First-principles data

r2SCAN run on MgCd3Zn2Se6 (P3m1) finished: electron band mass = 0.13 mₑ
rVV10 run on Ga2S5 (C2/m) finished: electron band mass = 0.29 mₑ
r²SCAN+D4 run on KRbSrZn2Se4 (Cm) finished: electron band mass = 0.25 mₑ
r²SCAN+D3(BJ) run on Bi2Sb2S2TeSe3 (Cm) finished: electron band mass = 0.39 mₑ
HISS+SOC run on Cu2Hg2Sc2TeS5 (P1) finished: electron band mass = 0.34 mₑ
HISS run on Bi4As2Se3O (Cm) (remark: doubtful) finished: electron band mass = 0.24 mₑ
PBEsol run on ordered Cd0.6Zn0.4Te (Imm2) finished: electron band mass = 0.06 mₑ
HSE06 run on LiZnSeCl (R3m) finished: electron band mass = 0.21 mₑ
PBEsol run on Na4GaBr5 (I4/m) finished: electron band mass = 0.42 mₑ
PBEsol+D3 run on RbBa2TlI6 (R3) (remark: doubtful) finished: electron band mass = 1.25 mₑ
PBEsol run on K2NaSb (F-43m) finished: electron band mass = 0.10 mₑ
GLLB-SC run on MgCd4ZnSe6 (P3m1) finished: electron band mass = 0.13 mₑ
PBEsol run on CdHgZn2Te4 (P3m1) (remark: doubtful: the gap is so narrow that the bands may be inverted) finished: electron band mass = 0.03 mₑ
r²SCAN+rVV10+SOC run on NaLiPbGeS4 (I-4) finished: electron band mass = 0.58 mₑ
r2SCAN run on BaPbMo2O8 (I-4) finished: electron band mass = 1.34 mₑ
r²SCAN+rVV10 run on Rb2PbCd2Te4 (C2/m) (remark: doubtful) finished: electron band mass = 0.31 mₑ
r2SCAN run on Sb6WO12 (R-3) (remark: doubtful) finished: electron band mass = 1.28 mₑ
HSE06 run on In5Al2P4As3 (R3m) finished: electron band mass = 0.09 mₑ
LDA run on In3GaSe2S2 (Cm) (remark: doubtful) finished: electron band mass = 0.22 mₑ
HSE06 run on Gd2Si2O7 (C2/m) finished: electron band mass = 0.53 mₑ
r²SCAN+rVV10 run on Sr3PbO4 (Amm2) finished: electron band mass = 0.89 mₑ
LAK run on LaBiAl2O6 (Imm2) finished: electron band mass = 0.41 mₑ
PBEsol run on KNaCa2Br6 (R3) finished: electron band mass = 0.34 mₑ
HISS run on Ag4Zn2SnGeS8 (P1) finished: electron band mass = 0.22 mₑ